Simulation summary

monoclinic K2 Rb1 Sb3 Sn1 (Cm), (010) surface, 6.5 Å slab
functional: DFT (r2SCAN)
work function φ: 3.08 eV

tetragonal Ag1 Ga1 Pd1 Pt1 (P4mm), Pb atom occupying a Ga lattice site (Pb_Ga), site fraction 1/8
functional: PET-OMat-S (machine-learned potential)
substitutional energy: 2.30 eV

η-Mn3N2, (101) surface, 10.9 Å slab
functional: DFT (PBEsol)
remark: not the ground state; doubtful: the cells may be in different spin or electronic states, so their differences needn't come from the stated change
magnetic moment: 0.67 μ_B/atom

rhombohedral Co4 Ni1 Si9 W1 (R3m)
functional: OFR2
electronic DOS in a window of about ±0.4 eV centered on the Fermi energy: 0.318 states/eV per atom

tetragonal Cl2 Cu1 F1 Rb1 (I4/mcm), (100) surface, 10.9 Å slab
functional: DFT (r2SCAN)
remark: doubtful: the k-mesh, or the interpolation on it, may be too coarse
electronic DOS in a window of about ±0.2 eV centered on the Fermi energy: 0.224 states/eV per atom

monoclinic Nb2 Ta1 W3 (P2/m)
functional: DFT (r2SCAN)
electronic DOS in a window of about ±0.4 eV centered on the Fermi energy: 0.733 states/eV per atom

TaVN (P3m1), neutral N interstitial, 27-atom cell
functional: DFT (r2SCAN)
electronic DOS in a window of about ±0.4 eV centered on the Fermi energy: 0.554 states/eV per atom

triclinic Hf1 N3 Ti2 (P-1), neutral interstitial H atom (H_i), 24-atom cell, μi = μi(pure element)
functional: r2SCAN+SOC
remark: doubtful: it includes the strain energy of another functional's geometry
energy of formation: 2.04 eV

orthorhombic Cu3 La1 Pt1 Y3 (Pmm2)
functional: vdW-DF2
electronic DOS in a window of about ±0.4 eV centered on the Fermi energy: 0.896 states/eV per atom
mixing energy relative to Y4PtCu3 and La4PtCu3 in the Pmm2 structure: 12.67 meV/atom

Nb2SnTe6 (C2/m)
functional: optB86b-vdW
electronic DOS in a window of about ±0.4 eV centered on the Fermi energy: 0.560 states/eV per atom

orthorhombic Mg1 Ru6 V5 (Immm), (001) surface, 18.9 Å slab
functional: HSE12s
electronic DOS in a window of about ±0.2 eV centered on the Fermi energy: 0.678 states/eV per atom

CsCl-type PdIn, Sn atom occupying a Pd lattice site (Sn_Pd), site fraction 1/16
functional: PET-OMat-S (machine-learned potential)
substitutional energy: 2.02 eV

tetragonal Fe1 Ge2 La1 Ru1 (I-4m2), neutral Ge vacancy (V_Ge), 25-atom cell, μi = μi(pure element)
functional: PET-OMat-S (machine-learned potential)
energy of formation: 2.74 eV

Cu3VSTe3 (R3m)
functional: DFT (r2SCAN)
single-crystal elastic constant C33: 59.71 GPa
single-crystal elastic constant C44: 21.35 GPa
Poisson's ratio νH in the Hill approximation: 0.247
longitudinal sound velocity vl (polycrystalline): 3.487 km/s
aggregate shear-wave velocity VS: 2.020 km/s
Debye temperature from elastic constants: 231.0 K

rhombohedral P2 S4 Zr5 (R-3m), C atom occupying a P lattice site (C_P), site fraction 1/6
functional: rVV10
electronic DOS in a window of about ±0.4 eV centered on the Fermi energy: 0.395 states/eV per atom

Ga7Al3 (C2/m), (100) surface, 22.2 Å film
functional: rev-vdW-DF2
work function φ: 4.31 eV